Calculated properties

crystal	space group	measured	functional	energy of formation [eV per atom]
AgTlS	P4/nmm	AgTlS (phase not stated): formation enthalpy -72.9 kJ/mol (298 K, EMF)	rev-vdW-DF2	-0.25
ScZnIn2	P4/mmm	-	PET-OMat-S (machine-learned potential)	-0.32